Computed values

- Rb2CdCl2Br2 (I4/mmm): PET-OMAD-S (machine-learned potential) mean atomic volume 32.6 Å^3/atom
- SrBiO2Br (P21/m), (010) surface, 6.4 Å film: r2SCAN+D3(BJ)-ATM (remark: doubtful: the cell's symmetry or starting geometry may have kept it from a lower structure) theoretical Eg (direct) 3.560 eV
- triclinic AlPS₃Se (P1, No. 1), S-site Br (Br_S) (site 2 of 3), 1 in 18: HSE06 theoretical widest gap in the density of states around EF 1.319 eV, theoretical ε(lowest unoccupied) − ε(highest occupied) 1.319 eV, total spin moment ms of the cell 1 μB, largest local spin magnetic moment μ_spin 0.254 μB
- Co₃Pt₂Ni₄, (100)-oriented slab, about 11 Å thick (on the ordered crystal's own axes): r2SCAN magnetic moment per atom 1.12 μB per atom
- hexagonal BaPtCu (P-6m2, No. 187): LDA average DOS within approximately ±0.4 eV of the Fermi level 0.440 states/eV per atom
- hexagonal TiAl₂ (P6₃/mmc, No. 194), Ti-site vanadium, 1 in 12: LDA average DOS within approximately ±0.4 eV of the Fermi level 0.516 states/eV per atom
- NbVCrCo (I4/mmm): LDA magnetic moment per atom 0.00 μB per atom
- orthorhombic Ti₃Pt₂Zn (Pmma, No. 51): optB86b-vdW (remark: doubtful) largest local spin magnetic moment μ_spin 0.002 μB